First-principles data

| Formula | Space group | Theory | Remark | InGaS3–AlGaS3 mixing energy (R3c endmembers as reference) [meV per atom] |
|---|---|---|---|---|
| rhombohedral ordered Al0.5In0.5GaS3 | #146 | HSE06 hybrid DFT | doubtful: it includes the strain energy of another functional's geometry | 1.628 |